DFT results

## CaNi4B [No. 191], (20-21) face, non-spin-polarized
r2SCAN results
E_surf: 1.92 J/m2

## Pt7SnSi2 [No. 139], (1 1 4) face
r2SCAN results
E_surf: 1.61 J/m2

## YNiCuSi2 [No. 119], (1 1 2) face, non-spin-polarized
r2SCAN results
E_surf: 1.66 J/m2

## ZnWN2 [No. 194]
r2SCAN results
atomic volume: 9.8 Å3/atom